DFT results

škáchaite (CaCoC2O6), S-for-O substitution, 1 in 24
functional: r²SCAN+rVV10
net spin magnetisation per cell: 12 Bohr magnetons
maximum spin magnetic moment on a single atom: 2.681 Bohr magnetons

cadmium cyanamide [R-3m, rhombohedral], Ir-for-Cd substitution, 1 in 8
functional: PBEsol+SOC
remark: doubtful
net spin magnetisation per cell: 0.191 Bohr magnetons
maximum spin magnetic moment on a single atom: 0.047 Bohr magnetons

InGa7Se6S2 [P3m1], Zn substituting for In, 1 in 4
functional: r²SCAN+D3(BJ)
remark: doubtful: the moment doesn't fit the electron count, so bands are partly filled on this k-mesh
net spin magnetisation per cell: 0.776 Bohr magnetons
maximum spin magnetic moment on a single atom: 0.076 Bohr magnetons

Ga2AlSb3 [P63mc, hexagonal], neutral vacant Sb site (next to 3 Al and 1 Ga), 36-atom cell
functional: r²SCAN+D3(BJ)-ATM
remark: doubtful
net spin magnetisation per cell: 1 Bohr magnetons

Sr3CaFe4O12 [Amm2, orthorhombic], K-for-Sr substitution (site 3 of 3), 1 in 6
functional: HSE12
remark: doubtful
net spin magnetisation per cell: 31 Bohr magnetons

NiAs-type barium monoxide, Lu-for-Ba substitution, 12.5% Lu
functional: PBEsol
remark: doubtful
net spin magnetisation per cell: 0.332 Bohr magnetons
maximum spin magnetic moment on a single atom: 0.014 Bohr magnetons

ZrNb3O6 [R-3, rhombohedral], Sc-for-Zr substitution, 1 in 4
functional: r²SCAN+D3(BJ)
net spin magnetisation per cell: 1 Bohr magnetons
maximum spin magnetic moment on a single atom: 0.129 Bohr magnetons

nickel(II) oxide [R-3m, rhombohedral], Hf-for-Ni substitution, 1 in 14
functional: mBEEF
remark: doubtful: the moment doesn't fit the electron count, so bands are partly filled on this k-mesh
net spin magnetisation per cell: 1.576 Bohr magnetons
maximum spin magnetic moment on a single atom: 1.528 Bohr magnetons